Simulation summary

Calculations on SrYAu2Al2 (Pmn21) with HSE (remark: doubtful: it includes the strain energy of another functional's geometry) yield an enthalpy of mixing ΔH_mix from the Pnma end members SrAuAl and YAuAl of 42.08 meV atom⁻¹.